CoCu (space group P63/mmc, No. 194) by MACE-MPA-0 (machine-learned potential) (remark: without LO-TO splitting) => highest phonon wavenumber at q = 0 (without LO–TO splitting) 248 1/cm
PtMoSe2Te2 (space group P3m1) by r2SCAN+D3(BJ) => volume 23.3 Å³/atom
fct iron platinum by PBE+rVV10L => calculated bandgap 0.00 eV
cubic GeTe (space group Fm-3m) by HSE06 => calculated minimum direct band gap 0.354 eV